Computed values

revTPSS run on rhombohedral Al₂AsSb in R3m, No. 160, neutral Sb antisite on the As site, 28-atom supercell, elemental reference states (remark: doubtful: it includes the strain energy of another functional's geometry) finished: energy of formation = 0.48 eV
DFT (PBEsol) run on orthorhombic AgCu₅Sn₂ in Amm2, No. 38, Co-for-Cu substitution (site 1 of 3), substitution level 1/20 finished: a-axis lattice constant = 4.325 Å, b-axis lattice constant = 5.651 Å, c lattice constant = 9.512 Å, average distance from the impurity site to the 12 nearest atoms = 2.715 Å, volume change per atom = -0.675 %